Simulation summary

Calculations on the reaction Mo(acac)3* → Mo(CH3C(O)CC(CH3)O)(acac)2* + H* on Mo(110) precovered with 4.6 CH3 per nm² (1.75 nm² cell, acac: acetylacetonate) with r²SCAN+rVV10//rev-vdW-DF2 (remark: the same calculation in rev-vdW-DF2 missed its lab check on clean surfaces' barriers) yield a barrier height from the adsorbed reactant to the transition state of 0.62 eV and a change in apparent activation energy relative to the clean surface, both measured from the gas phase of 3.50 eV.
With rev-vdW-DF2, we obtain for the reaction (CH3)2NNH2* → N(CH3)2* + NH2* on Ru(0001) precovered with 1.3 hfac per nm² (1.59 nm² cell, hfac: hexafluoroacetylacetonate) (remark: this method missed its lab check on clean surfaces' barriers) a barrier height from the adsorbed reactant to the transition state of 0.56 eV.
With RPBE//rev-vdW-DF2, we obtain for the reaction Ru(CO)5* → Ru(CO)4* + CO* on Al-terminated RuAl(100) precovered with 16.1 H per nm² (1.61 nm² cell) a barrier height from the adsorbed reactant to the transition state of 0.25 eV and a change in apparent activation energy relative to the clean surface, both measured from the gas phase of 0.30 eV.
Calculations on the reaction SiH2I2* → SiHI2* + H* on Si-terminated tetragonal WSi2(112) precovered with 6.4 CH per nm² (surface cell area 1.24 nm²) with optB88-vdW//rev-vdW-DF2 (remark: the same calculation in rev-vdW-DF2 missed its lab check on clean surfaces' barriers; the surface itself rearranges; the layer rearranges into a higher form than its reference, and a lower one may exist; the saddle is mainly another motion than the bond's breaking) yield a barrier height from the adsorbed reactant to the transition state of 0.68 eV, a reverse activation energy relative to the separately adsorbed products of 1.64 eV and a change in apparent activation energy relative to the clean surface, both measured from the gas phase of 0.43 eV.
Calculations on the dissociation of adsorbed SiFN(CH3)2 into adsorbed SiN(CH3)2 and F on the Si/Ti-terminated Ti5Si3(0001) surface with RPBE//rev-vdW-DF2 (remark: the program warned about an electronic state; the barrier may be too low, as DFT didn't follow the whole path) yield a barrier height from the adsorbed reactant to the transition state of 0.31 eV.
With optB88-vdW//rev-vdW-DF2, we obtain for the reaction NiCp(NO)* → Ni(cyclo[CCHCHCHCH])(NO)* + H* on Al/Ni-terminated NiAl(110) precovered with 3.0 (Cp) per nm² (surface cell area 1.64 nm²) (remark: the same calculation in rev-vdW-DF2 missed its lab check on clean surfaces' barriers) a barrier height from the adsorbed reactant to the transition state of 1.91 eV.
With optB88-vdW//rev-vdW-DF2, we obtain for the reaction Ir(cod)(Cp)* → Ir(Cp)* + cod* on Ir(211) precovered with 5.5 H per nm² (1.82 nm² cell, cod: 1,5-cyclooctadiene) (remark: the same calculation in rev-vdW-DF2 missed its lab check on clean surfaces' barriers; an adsorbate's ring lies on the surface, and has nearly left its metal; the barrier may be far too high, as the path may not begin at the reactant's lowest pose; DFT didn't follow the whole path) a barrier height from the adsorbed reactant to the transition state of 1.36 eV.
With RPBE//rev-vdW-DF2, we obtain for the reaction Sc(Me-amd)Cp2* → Sc(Me-amd)(Cp)* + (Cp)* on Al/Sc-terminated Al3Sc(111) precovered with 2.0 (Cp) per nm² (2.03 nm² cell, Me-amd: N,N'-dimethylacetamidinate) (remark: the path may rise further; only an estimate, as no saddle converged; the reactant is unbound in this method, so this means little) a barrier height from the adsorbed reactant to the transition state of 1.30 eV.
Calculations on SiH3Cl* scission to SiH3* + Cl* on Si-terminated IrSi (011) (axis convention b < a < c) precovered by 5.1 F nm⁻² (surface cell area 1.57 nm²) with rev-vdW-DF2 (remark: this method missed its lab check on clean surfaces' barriers; it may split as it lands) yield a barrier height from the adsorbed reactant to the transition state of 1.66 eV.
Calculations on Al(CH3CH(CH2)CH3)F2* → Al(CH3CH(CH2)CH3)F* + F* on the Al-terminated Ni2Al3(10-11) surface with RPBE//rev-vdW-DF2 yield a barrier height from the adsorbed reactant to the transition state of 0.68 eV and a transition-state energy referenced to the vapor-phase reactant of -0.98 eV.
With r²SCAN+rVV10//rev-vdW-DF2, we obtain for the elementary step SiH2I2* → SiHI2* + H* on the Si-terminated (111) surface of NiSi2 at a preadsorbed Si coverage of 15.6 nm⁻² (surface cell area 1.15 nm²) (remark: the same calculation in rev-vdW-DF2 missed its lab check on clean surfaces' barriers; a lower path, on which other bonds change too, may exist; only an estimate, as no saddle converged) a barrier height from the adsorbed reactant to the transition state of 0.62 eV and a transition-state energy referenced to the vapor-phase reactant of 0.11 eV.
Calculations on the reaction Al(Me-amd)(C2H5)2* → Al(C2H5)2* + Me-amd* on Al/Cu-terminated θ-CuAl2(101) (Me-amd: N,N'-dimethylacetamidinate) with rev-vdW-DF2 (remark: this method missed its lab check; the top lies below the separated reactants or products) yield a barrier height from the adsorbed reactant to the transition state of 0.16 eV and a transition-state energy referenced to the vapor-phase reactant of -1.31 eV.
Calculations on the reaction [CH3][N]1[SiH2]2[N]([CH3])[C]12[CH3]* → [CH3][N]1[SiH]2[N]([CH3])[C]12[CH3]* + H* on Ni/Si-terminated NiSi(010) (axes b < a < c) with RPBE//rev-vdW-DF2 (remark: a bond is so stretched that an adsorbate may be little more than its pieces) yield a barrier height from the adsorbed reactant to the transition state of 0.15 eV.
Calculations on the elementary step CH2CHCH2* → CH2CHCH* + H* on RhAl(110) (Al/Rh termination, AlCl precoverage 5.9 nm⁻²) (surface cell area 1.01 nm²) with r²SCAN+rVV10//rev-vdW-DF2 (remark: the same calculation in rev-vdW-DF2 missed its lab check on clean surfaces' barriers; an adsorbed state may be short-lived; a lower path, on which other bonds change too, may exist; only an estimate, as no saddle converged) yield a barrier height from the adsorbed reactant to the transition state of 1.61 eV and a reverse activation energy relative to the separately adsorbed products of 0.76 eV.
With r²SCAN+rVV10//rev-vdW-DF2, we obtain for the reaction Ti(N(CH3)2)2Cl2* → Ti(CH3NCH2)(N(CH3)2)Cl2* + H* on Si-terminated C54-TiSi2(111) precovered with 3.7 N(CH3)2 per nm² (surface cell area 1.36 nm²) (remark: the same calculation in rev-vdW-DF2 missed its lab check on clean surfaces' barriers) a barrier height from the adsorbed reactant to the transition state of 1.62 eV and a transition-state energy referenced to the vapor-phase reactant of 1.10 eV.
With rev-vdW-DF2, we obtain for the reaction Rh(acac)(cod)* → Rh(CH3C(O)CHC(CH2)O)(cod)* + H* on Rh(211) precovered with 4.5 Si per nm² (1.78 nm² cell, acac: acetylacetonate, cod: 1,5-cyclooctadiene) (remark: this method missed its lab check on clean surfaces' barriers) a barrier height from the adsorbed reactant to the transition state of 0.64 eV and a transition-state energy referenced to the vapor-phase reactant of -2.55 eV.
With rev-vdW-DF2, we obtain for MoO2Cl2* ⟶ MoO2Cl* + Cl* on a 7.4 nm⁻² Cl-precovered, Si-terminated Mo3Si(110) surface (surface cell area 1.35 nm²) (remark: this method missed its lab check on clean surfaces' barriers; the layer rearranges into a higher form than its reference, and a lower one may exist; the barrier may be too high, as the path starts above the reactants' lowest state; the saddle is mainly another motion than the bond's breaking) a barrier height from the adsorbed reactant to the transition state of 1.56 eV.
With r²SCAN+rVV10//rev-vdW-DF2, we obtain for the reaction Al(C2H5)2F* → Al(C2H5)F* + C2H5* on Al-terminated D023-ZrAl3(110) (remark: the same calculation in rev-vdW-DF2 missed its lab check; the top lies below the separated reactants or products) a barrier height from the adsorbed reactant to the transition state of 0.03 eV and a transition-state energy referenced to the vapor-phase reactant of -1.92 eV.
With RPBE//rev-vdW-DF2, we obtain for the reaction Si2Cl6* → 2 SiCl3* on Si-terminated CoSi2(111) precovered with 1.8 PF3 per nm² (1.12 nm² cell) (remark: a lower path, on which other bonds change too, may exist; only an estimate, as no saddle converged; the reactant is unbound in this method, so this means little) a barrier height from the adsorbed reactant to the transition state of 3.27 eV.